DFT results

| Crystal | Symmetry | Case | Theory | avg. 1NN radial relaxation around the defect (+ outward, − inward) [Å] | max. displacement of host atoms [Å] |
|---|---|---|---|---|---|
| Mo4S2SeTe5 | Pm | neutral Te vacancy (site 5 of 5), 24-atom cell | rev-vdW-DF2 | -0.081 | 0.100 |